When the reaction [C4H9S]* + Hf(NMe2)4 → NMe2* + [C4H9S]Hf(NMe2)3 (Hf(NMe2)4 = tetrakis(dimethylamido)hafnium) at a full inhibitor layer of butanethiol (bound by BuSH + OH* → C4H9S* + H2O; 3.3 per nm²), less one molecule per cell, on OH-terminated amorphous HfO2 (6.7 OH nm⁻²) (1.19 nm² surface unit cell, gas-phase pressure of 10 Pa) is calculated with transition-state theory on ωB97M-V//r²SCAN+rVV10 (remark: not checked against measurements; from a constrained structure, not a true saddle; one patch of a glass that a learned potential made; the products lie above the transition state; the top may be a constrained point on the way into the layer; with estimated vibrations), the base-10 logarithm of the unimolecular rate constant from the adsorbed state in s⁻¹ at 250 °C is 8.1.

When the reaction [C5H13O2Si]* + Ru(EtCp)2 → EtCp* + [C5H13O2Si]Ru(EtCp)* (Ru(EtCp)2 = bis(ethylcyclopentadienyl)ruthenium) at a full inhibitor layer of trimethoxy(propyl)silane (bound by Si(nPr)(OMe)3 → SiC5H13O2* + CH2O* + ½ H2; 2.0 per nm²) on Mo (110), bare (1.54 nm² surface unit cell, gas-phase pressure of 10 Pa) is calculated with transition-state theory on optB88-vdW//r²SCAN+rVV10 (remark: not checked against measurements; from a constrained structure, not a true saddle; with estimated vibrations), the base-10 logarithm of the unimolecular rate constant from the adsorbed state in s⁻¹ at 250 °C is -25.1.

We ran transition-state theory on ωB97M-V//r²SCAN+rVV10 on the reaction [C2H3O2]* + RuCp2 → C5H5* + [C2H3O2]Ru(C5H5) (RuCp2 = bis(cyclopentadienyl)ruthenium) at a full inhibitor layer of acetic acid (bound by AcOH + OH* → C2H3O2* + H2O; 3.4 per nm²), less one molecule per cell, on OH-terminated amorphous SiO2 (4.1 OH nm⁻²) (1.45 nm² surface unit cell, gas-phase pressure of 10 Pa) (remark: not checked against measurements; from a constrained structure, not a true saddle; one patch of a glass that a learned potential made; the slab has a lower form; with estimated vibrations) and found that its base-10 logarithm of the unimolecular rate constant from the adsorbed state in s⁻¹ at 250 °C is -19.4.

When the reaction CoCp2 → C10H9Co* + H* (by C-H scission; CoCp2 = bis(cyclopentadienyl)cobalt) on Co (0001), bare (0.84 nm² surface unit cell, gas-phase pressure of 10 Pa) is calculated with transition-state theory on optB88-vdW//r²SCAN+rVV10 (remark: r2SCAN+rVV10 missed its lab check on sticking probabilities; crowded by its periodic images; the adsorbed molecule has a nearly broken bond; with estimated vibrations), the base-10 logarithm of the unimolecular rate constant from the adsorbed state in s⁻¹ at 250 °C is 9.1.

We ran transition-state theory on rev-vdW-DF2//r²SCAN+rVV10 on the reaction MoCl5 → MoCl4* + Cl* at a full inhibitor layer of butanethiol (bound by BuSH + OH* → C4H9S* + H2O; 4.1 per nm²), less one molecule per cell, on amorphous WO3 with 4.1 OH per nm² (a model of tungsten's native oxide) (1.46 nm² cell, gas at 10 Pa) (remark: not checked against measurements; from a constrained structure, not a true saddle; one patch of a glass that a learned potential made; with estimated vibrations) and found that its base-10 logarithm of the unimolecular rate constant from the adsorbed state in s⁻¹ at 400 °C is 2.0.

We ran transition-state theory on rev-vdW-DF2//r²SCAN+rVV10 on the reaction benzotriazole → C6H4N3* + H* (by N-H scission, with the H going to the surface's N) on bare TiN(100) surface (1.16 nm² surface unit cell, gas-phase pressure of 10 Pa) (remark: this method missed its lab check on sticking probabilities; with estimated vibrations) and found that its base-10 logarithm of the unimolecular rate constant from the adsorbed state in s⁻¹ at 250 °C is 9.5.

We ran transition-state theory on optB88-vdW//r²SCAN+rVV10 on the reaction [C4H7O]* + Mo(NtBu)2(NMe2)2 → NMe2* + [C4H7O]Mo(NtBu)2(NMe2)* (Mo(NtBu)2(NMe2)2 = bis(tert-butylimido)bis(dimethylamido)molybdenum) at a full inhibitor layer of butanal (bound by butanal → C4H7O* + ½ H2; 4.0 per nm²), less one molecule per cell, on W (110), bare (1.48 nm² surface unit cell, gas-phase pressure of 10 Pa) (remark: not checked against measurements; an unconfirmed saddle; its electronic state is in doubt; with estimated vibrations) and found that its base-10 logarithm of the unimolecular rate constant from the adsorbed state in s⁻¹ at 250 °C is -10.7.

We ran transition-state theory on rev-vdW-DF2//r²SCAN+rVV10 on the reaction [CH3O3S]* + MoCl5 → Cl* + [CH3O3S]MoCl4 at a full inhibitor layer of methanesulfonic acid (bound by MeSO3H + NH2* → CH3SO3* + NH3; 3.4 per nm²), less one molecule per cell, on NH2/NH-terminated amorphous Si3N4 (4.3 NH2/nm², 4.3 NH/nm²) (1.16 nm² surface unit cell, gas-phase pressure of 10 Pa) (remark: not checked against measurements; from a constrained structure, not a true saddle; its edge-sharing tetrahedra may be unusually reactive; one patch of a glass that a learned potential made; the slab has a lower form; with estimated vibrations) and found that its base-10 logarithm of the unimolecular rate constant from the adsorbed state in s⁻¹ at 400 °C is -8.8.